Calculated properties

At the r²SCAN+rVV10 level, the reaction N-SiH(NMe2)2* + NH3 + NH3 → N-SiH(NH2)(NMe2)* + HNMe2 + NH3 (co-reactant's ligand exchange; following N-H* + SiH(NMe2)3 → N-SiH(NMe2)2* + HNMe2; the grafted Si is bonded to one NH of the surface) on β-Si3N4(0001) with 6.0 NH2 and 6.0 NH per nm² (1.50 nm² cell) (remark: this method missed its lab check on barriers) shows an energy barrier relative to the adsorbed reactants of 1.49 eV, a TS energy relative to isolated reactants of 0.77 eV and a reverse barrier height measured from the adsorbed product state of 1.27 eV. At the PBEsol level, the band of the bend of IrH bonded to 9 Ir (the lower in wavenumber of 2 such; one mode per cell) at the reacting site before the step Et* + H* → C2H6 (earlier: C2H6 dissociates at a bond to H) on bare Ir(111) surface (1.0 nm² cell) (remark: not checked against measurements) shows a surface-normal component of the infrared intensity per cell of 0.0 km/mol. According to r2SCAN, an O atom (bonded to 1 In, 1 Ga and 2 Zn; 2.57 Å from the defect) at an O vacancy with one H 2.7 Å away (charge -1; as H on metal; the missing O was bonded to 2 In and 2 Zn; the metals nearest to the vacant site are In at 1.7 Å, Zn at 1.9 Å, In at 2.0 Å, Zn at 2.7 Å and Ga at 3.6 Å) in In-Ga-Zn oxide (amorphous, 5:1:6 metal atomic ratio) (remark: not checked against measurements; a learned potential made the glass; it may ionize in a larger cell; metals trap two of the electrons, and in HSE06 such forms are almost never as stable as charge +1; without the cell's charged background, about 0.2 eV higher per unit of positive charge; with the core hole its sign may differ) has an initial-state contribution to the O 1s binding energy shift from the average over O atoms in the defect-free film of 0.47 eV and an initial-state O 1s core-level binding energy shift relative to the same atom in the defect-free structure of -0.03 eV. According to HSE06, the point defect Re_{Si} in zincblende Si0.5Ge0.5 (No. 216) (an ordered alloy, in its lowest form at each charge) (remark: not checked against measurements) has a (+/0) donor level above the valence band of 0.04 eV, a pressure coefficient of ε(+1/0) − E_V of -9 meV/GPa and a d[E_C − ε(+1/0)]/dP of -8 meV/GPa. At the HSE06 level, the point defect Au_{Si} in 3C-SiC (3C polytype, charge -1, spin 1, about C3v symmetry, nucleus: Si with 4 C at 1.82 to 1.90 Å, 3.06 Å from the atom with the most spin, mean of 3 alike) (remark: the ground state is unsure; the isotropic part lacks core polarization) shows a ²⁹Si isotropic hyperfine coupling constant of -6.12 MHz and a ²⁹Si anisotropic HFCC A_aniso (A∥ = A_iso + 2A_aniso) of -0.49 MHz. At the HSE06 level, interstitial O in HfO2 (Pca21) (net spin 0 μB at charge 0 and 1 μB at charge -1) (remark: a lower electronic state was found; one charge is never the lowest (negative U); such barriers missed their lab check, and real ones can be far lower) shows a height of the crossing point above the initial-state minimum in the configuration coordinate diagram, hole capture at q = -1 of 0.00 eV. At the r2SCAN level, ZrN (No. 225) (under a constant hydrostatic pressure of 4 GPa, in shear on (110) along [1-10], other stresses relaxed, stress and strain counted from the hydrostatic state) shows a shear component of the Cauchy stress at an imposed shear strain of 1.4% of 3.15 GPa, a shear component of the Cauchy stress at an imposed shear strain of 3.5% of 7.91 GPa, a shear component of the Cauchy stress at an imposed shear strain of 7% of 15.6 GPa and a shear component of the Cauchy stress at an imposed shear strain of 10.5% of 22.3 GPa. At the optB86b-vdW level, a bilayer of HfSSe (S-Hf-Se from the bottom) on ZrS2 in AbC AbC stacking (sites lettered from the bottom, anions in capitals, strained to a common lattice) (remark: not checked against measurements; sensitive to the choice of valence shells) shows a d_int (distance between the layers' facing atomic planes) of 2.939 Å. According to HSE06, C on Si's site next to Pt on Si's site in diamond cubic Si (Fd-3m) (net spin 0 μB at charge 0 and 1 μB at charge -1) (remark: such values missed their lab check) has an emission FWHM at 0 K for hole capture in charge state -1 of 0.11 eV. According to HSE06-D3//r²SCAN+rVV10, ZnEt2 adsorbed on AlN(0001), with OH on three in four of the top Al atoms and H2O on the rest (coverage 1.00 per nm², intact) (remark: not checked against measurements; the slab has an unscreened polarization field; the surface is metastable, as it has a lower form) has an E_ads (negative for stable adsorption) of -0.79 eV. At the DLPNO-CCSD(T)/CBS//B3LYP-D4 plus ωB97M-V/SMD solvation level, the cleavage of the Si–Si bond in the Si cluster model SiF3-SiH2OH by aqueous OH⁻ (3 further explicit waters, etchant at 1 mol/L, associative path) (remark: this method missed its lab check) shows a free energy of activation ΔG_act (25 °C, max. rise from reactants or any prior minimum) of 108.7 kJ mol⁻¹ and a log10(k_Eyring/s⁻¹) per bond at 25 °C with 1 mol/L etchant of -6.2. According to r2SCAN, ZnS (No. 186) (wurtzite structure, in tension along [2-1-10], other stresses relaxed) has a transverse strain along [0001] at 15% tensile strain of -3.1 %, a transverse strain along [0001] at 17.5% tensile strain of -3.9 %, a transverse strain along [0001] at 20% tensile strain of -4.6 %, a transverse strain along [0001] at 22.5% tensile strain of -5.3 %, a transverse strain along [0001] at 25% tensile strain of -5.9 % and a transverse strain along [0001] at 27.5% tensile strain of -6.6 %.